Formula, Space group, Functional, Result
Zr3Ba8Sb4O24, "I4/mmm, tetragonal", HSE06, volume 15 Å^3/atom
MAX-phase GaZr2C, -, r²SCAN, equilibrium crystal shape (ECS) elongation 1.2; flatness of the Wulff construction 1; percentage of total facet area from the dominant form in the equilibrium morphology 41 %; weighted surface energy of the Wulff shape 1.88 J m⁻²; formation energy of a 5-nanometer particle -0.576 eV/atom; Wulff shape sphericity Ψ 0.94